With PBEsol on HSE06 geometries, we obtain for a nearest-neighbor Au_{Si}–Feᵢ pair in c-Si (charge -1, spin 2, about Cs symmetry, nucleus: Au with 4 Si at 2.32 to 2.44 Å and 1 Fe at 2.53 Å, part of the defect, 2.53 Å from the atom with the most spin) (remark: transition-metal guests' couplings missed their lab check; the ground state is unsure; another electronic state than HSE06's; not a gapped ground state in this method) an isotropic ¹⁹⁷Au hyperfine coupling a of 7.10 MHz and an axial ¹⁹⁷Au hyperfine coupling b (A∥ = a + 2b) of 0.96 MHz.